Simulation summary

Task: estimate the r2SCAN+SOC result for the (110) surface of VRu2Zn (Fm-3m) (8.4 Å film) (remark: doubtful: it includes the strain energy of another functional's geometry).
Answer: specific surface energy 2.42 J m⁻²

Q: What does HSE06 give for a (10-10)-oriented BaNiGe2 surface (R-3m, #166) (film thickness 11.7 Å) (remark: doubtful: it includes the strain energy of another functional's geometry)?
A: The specific surface energy is 0.86 J m⁻².

Task: estimate the PET-MAD-S 1.6 (machine-learned potential) result for a (110)-oriented BaScAuS3 surface (Cmcm, #63) (film thickness 7.6 Å).
Answer: specific surface energy 0.48 J m⁻²

Task: estimate the SevenNet-l3i5 (machine-learned potential) result for a (11-20)-oriented CsY2TlSe4 surface (P-6m2, #187) (film thickness 4.1 Å).
Answer: specific surface energy 0.32 J m⁻²

Q: What does HSE06 give for a (101)-oriented CoCu8 surface (I4/mmm, #139) (film thickness 9.7 Å) (remark: doubtful: it includes the strain energy of another functional's geometry)?
A: The specific surface energy is 1.55 J m⁻².

Task: estimate the r2SCAN+SOC result for a (11-20)-oriented Ga4AlN2P3 surface (R3m, #160) (film thickness 5.4 Å) (remark: doubtful: it includes the strain energy of another functional's geometry).
Answer: specific surface energy 0.78 J m⁻²

Task: estimate the r²SCAN result for a (010)-oriented Y2ZnSn surface (P21/m, #11) (film thickness 8.4 Å).
Answer: specific surface energy 1.15 J m⁻²

Task: estimate the HISS result for a (010)-oriented Cs2SrZn2S4 surface (C2/m, #12) (film thickness 4.1 Å) (remark: doubtful: it includes the strain energy of another functional's geometry).
Answer: specific surface energy 0.41 J m⁻²